DFT results

PBEsol predicts that Y2ScGaO6 (space group R-3) has a ΔHf of -3.2 eV atom⁻¹. HSE12 predicts that Rh₂Ga₂Sn (space group P-3m1) has a volume of 17 Å³/atom.